Calculated properties

- rock salt Al0.75Sc0.25N with Ge on 12.5% of the cation sites and compensating vacancies on 4.17% of the cation sites, stress-free, one quasi-random Al28Sc12Ge6N48 cell: r²SCAN+rVV10 (remark: this method missed its lab check) energy referenced to the wurtzite polymorph 182.0 meV per formula unit
- cubic rocksalt (B1) Ga0.75Sc0.25N with 4.17% boron substitution on the cation sublattice, σ = 0, single SQS configuration, Ga34Sc12B2N48: r2SCAN (remark: the same calculation in r2SCAN+rVV10 missed its lab check) energy referenced to the wurtzite polymorph 496.3 meV per formula unit
- In-doped layered hexagonal Al0.83Sc0.17N (4.17% of cation sites, layers held flat), σ = 0, single SQS configuration, Al38Sc8In2N48: r2SCAN (remark: not checked against measurements) energy referenced to the wurtzite polymorph 186.3 meV per formula unit
- Gd-doped layered hexagonal Al0.83Sc0.17N (16.7% of cation sites, layers held flat), σ = 0, single SQS configuration, Al32Sc8Gd8N48: r2SCAN (remark: not checked against measurements) energy referenced to the wurtzite polymorph 183.8 meV per formula unit
- layered hexagonal (held flat) GaN with Zn on 4.17% of the cation sites and Nb on 2.08% of the cation sites, stress-free, one quasi-random Ga45Zn2NbN48 cell: HSE06 on r²SCAN+rVV10 geometries (remark: not checked against measurements) energy referenced to the wurtzite polymorph 442.2 meV per formula unit
- rock salt GaN with Mg on 16.7% of the cation sites and Si on 16.7% of the cation sites, stress-free, one quasi-random Ga32Mg8Si8N48 cell: r2SCAN (remark: the same calculation in r2SCAN+rVV10 missed its lab check) energy referenced to the wurtzite polymorph 724.6 meV per formula unit
- Y-doped zinc-blende GaN (41.7% of cations replaced), σ = 0, single SQS configuration, Ga28Y20N48: PBEsol (remark: not checked against measurements) energy referenced to the wurtzite polymorph 78.4 meV per formula unit
- rock-salt Zn0.67Mg0.33O with 8.33% Y substitution and 4.17% compensating cation vacancies (both per cation site), σ = 0, single SQS configuration, Zn26Mg16Y4O48: r2SCAN (remark: the same calculation in r2SCAN+rVV10 missed its lab check) energy referenced to the wurtzite polymorph 2.4 meV per formula unit
- layered hexagonal (held flat) GaN with Sc on 25% of the cation sites, with the dopants filling adjacent basal planes in turn, stress-free, Ga36Sc12N48 cell: r2SCAN (remark: not checked against measurements) energy referenced to the wurtzite polymorph 324.2 meV per formula unit
- Mg-doped zinc-blende ZnO (66.7% of cations replaced), σ = 0, single SQS configuration, Mg32Zn16O48: LDA (remark: not checked against measurements) energy referenced to the wurtzite polymorph 42.2 meV per formula unit
- B3-type GaN with cation-site occupancies of 25% Mg and 12.5% Ta, σ = 0, single SQS configuration, Ga30Mg12Ta6N48: HSE06 on r²SCAN+rVV10 geometries (remark: not checked against measurements) energy referenced to the wurtzite polymorph 68.1 meV per formula unit
- zinc blende GaN with O on 6.25% of the anion sites and compensating vacancies on 2.08% of the cation sites, stress-free, Ga47N45O3 cell: r²SCAN+rVV10 (remark: not checked against measurements) energy referenced to the wurtzite polymorph 16.0 meV per formula unit
- layered hexagonal (held flat) AlN with Mg on 4.17% of the cation sites and Ti on 4.17% of the cation sites, stress-free, one quasi-random Al44Mg2Ti2N48 cell: PBEsol (remark: not checked against measurements) energy referenced to the wurtzite polymorph 144.2 meV per formula unit
- zinc blende Al0.67Sc0.33N with Be on 2.08% of the cation sites and O on 2.08% of the anion sites, stress-free, one quasi-random Al31Sc16BeN47O cell: HSE06 on r²SCAN+rVV10 geometries (remark: not checked against measurements) energy referenced to the wurtzite polymorph 109.0 meV per formula unit
- zinc blende GaN with As on 8.33% of the anion sites, Ga48N44As4 periodic cell, no epitaxial constraint, relaxed lattice: r2SCAN (remark: not checked against measurements) energy referenced to the wurtzite polymorph 7.8 meV per formula unit
- zinc-blende phase of Al0.67Sc0.33N in which titanium substitutes for 4.17% of the cations and carbon for 4.17% of the anions, σ = 0, single SQS configuration, Al30Sc16Ti2C2N46: r2SCAN (remark: not checked against measurements) energy referenced to the wurtzite polymorph 116.3 meV per formula unit
- cubic rocksalt (B1) ZnO with 4.17% beryllium substitution on the cation sublattice, σ = 0, single SQS configuration, Zn46Be2O48: PBEsol (remark: the same calculation in r2SCAN+rVV10 missed its lab check) energy referenced to the wurtzite polymorph 257.3 meV per formula unit
- Nd-doped layered hexagonal GaN (33.3% of cation sites, layers held flat), σ = 0, single SQS configuration, Ga32Nd16N48: HSE06 on r²SCAN+rVV10 geometries (remark: not checked against measurements) energy referenced to the wurtzite polymorph 288.2 meV per formula unit
- graphitic-like hexagonal AlN (planarity enforced) with all-In cation columns along c making up 16.7% of the cation sites, Al40In8N48 periodic cell, no epitaxial constraint, relaxed lattice: r2SCAN (remark: not checked against measurements) energy referenced to the wurtzite polymorph 338.5 meV per formula unit
- Mg-doped layered hexagonal ZnO (41.7% of cation sites, layers held flat), σ = 0, single SQS configuration, Zn28Mg20O48: HSE06 on r²SCAN+rVV10 geometries (remark: not checked against measurements) energy referenced to the wurtzite polymorph 49.5 meV per formula unit
- Dy-doped layered hexagonal AlN (16.7% of cation sites, layers held flat), σ = 0, single SQS configuration, Al40Dy8N48: r²SCAN+rVV10 (remark: not checked against measurements) energy referenced to the wurtzite polymorph 250.6 meV per formula unit
- Sc-doped layered hexagonal GaN (12.5% of cation sites, layers held flat), σ = 0, single SQS configuration, Ga42Sc6N48: r2SCAN (remark: not checked against measurements) energy referenced to the wurtzite polymorph 381.7 meV per formula unit
- Be-doped zincblende Al0.75Sc0.25N (6.25% cation substitution) with charge-compensating vacancies on 2.08% of the N sites, σ = 0, single SQS configuration, Al33Sc12Be3N47: r²SCAN+rVV10 (remark: not checked against measurements) energy referenced to the wurtzite polymorph 94.4 meV per formula unit
- B-doped zinc-blende Al0.75Sc0.25N (2.08% of cations replaced), σ = 0, single SQS configuration, Al35Sc12BN48: r2SCAN (remark: not checked against measurements) energy referenced to the wurtzite polymorph 95.9 meV per formula unit
- cubic rocksalt (B1) Al0.83Sc0.17N with 8.33% indium substitution on the cation sublattice, σ = 0, single SQS configuration, Al36Sc8In4N48: LDA (remark: the same calculation in r2SCAN+rVV10 missed its lab check) energy referenced to the wurtzite polymorph 177.8 meV per formula unit
- rock salt ZnO with Sr on 25% of the cation sites, stress-free, one quasi-random Zn36Sr12O48 cell: PBEsol (remark: the same calculation in r2SCAN+rVV10 missed its lab check) energy referenced to the wurtzite polymorph 160.3 meV per formula unit
- layered hexagonal AlN (layers constrained to be planar) with 16.7% of all cations replaced by B, exclusively in alternate basal planes, Al40B8N48 periodic cell, no epitaxial constraint, relaxed lattice: r2SCAN (remark: not checked against measurements) energy referenced to the wurtzite polymorph 317.3 meV per formula unit
- GaN in the flat-layer P6_3/mmc-type hexagonal structure (planarity imposed), with Ca on 8.33% and Ta on 4.17% of cation sites, σ = 0, single SQS configuration, Ga42Ca4Ta2N48: LDA (remark: not checked against measurements) energy referenced to the wurtzite polymorph 362.9 meV per formula unit
- rock salt AlN with Sc on 12.5% of the cation sites, stress-free, one quasi-random Al42Sc6N48 cell: r2SCAN (remark: the same calculation in r2SCAN+rVV10 missed its lab check) energy referenced to the wurtzite polymorph 271.3 meV per formula unit
- h-BN-like bulk GaN (layers kept flat) with 12.5% of the cations replaced by Ca and 4.17% of the N atoms removed for charge compensation, σ = 0, single SQS configuration, Ga42Ca6N46: HSE06 on r²SCAN+rVV10 geometries (remark: not checked against measurements) energy referenced to the wurtzite polymorph 344.6 meV per formula unit
- rock salt ZnO with Be on 8.33% of the cation sites, stress-free, one quasi-random Zn44Be4O48 cell: r2SCAN (remark: the same calculation in r2SCAN+rVV10 missed its lab check) energy referenced to the wurtzite polymorph 263.6 meV per formula unit
- cubic rocksalt (B1) AlN with 33.3% scandium substitution on the cation sublattice, σ = 0, single SQS configuration, Al32Sc16N48: LDA (remark: the same calculation in r2SCAN+rVV10 missed its lab check) energy referenced to the wurtzite polymorph 16.3 meV per formula unit